According to ωB97M-V/SMD//B3LYP-D4, the aqueous Si(NH2)3-N(CH3)SiH3 + HF reaction (Si–N cleavage, SiCN cluster model) (plus 3 explicit H2O, etchant conc. 1 M, proceeding associatively) (remark: this method missed its lab check; the change with temperature is unreliable; probably overstates the barrier, as another protonated group would leave first; ωB97M-V's Si-N barriers are far below those from measured etch rates) has an overall free-energy barrier ΔG‡ (80 °C, largest climb from the reactants or any earlier minimum) of 46.4 kJ mol⁻¹ and a per-bond log10 TST rate (rate in s⁻¹) for 1 M etchant at T = 80 °C of 6.0.

At the r²SCAN+SOC + Boltzmann transport with a constant mean free path level, ZrCd (space group P4/nmm) (r2SCAN structure) (remark: the same calculation in r2SCAN missed its lab check; a component's sign depends on the scattering that is assumed) shows an ordinary R_H (B ∥ a, B → 0, 295 K) of 4.03 ×10⁻¹⁰ m³/C, a normal Hall coefficient at 295 K in a weak magnetic field parallel to c (negative for n-type conduction) of -0.189 ×10⁻¹⁰ m³/C and a 295 K ordinary Hall coeff. (low field, avg. over directions, − for electrons, + for holes) of 2.63 ×10⁻¹⁰ m³/C.

According to PBEsol ΔSCF on r²SCAN geometries, tin on the titanium site in anatase TiO2 (space group No. 141) (charge 0, atom: Ti with 6 O at 1.90 to 2.01 Å, 3.8 Å from the defect) (remark: such values missed their lab check, which had only other elements) has a Ti 2p core-level shift relative to the perfect crystal of -0.03 eV.

According to PBEsol ΔSCF on r²SCAN+rVV10 geometries, a Cl atom (bonded to Mo) of intact adsorbed MoO2Cl2 on clean (10-10) surface of AlN (adsorbed at a surface density of 1.08 × 10¹⁴ per cm²) (remark: not checked against measurements; partly dissociated, with a bond stretched by over 18%; at best metastable, as a reacted form is lower; less sure, as electrons probably drifted into a level that the hole pulls down) has a chemical shift ΔE_b of the chlorine 2p3/2 binding energy relative to chlorine bonded to molybdenum in MoO2Cl2 vapour of -2.45 eV.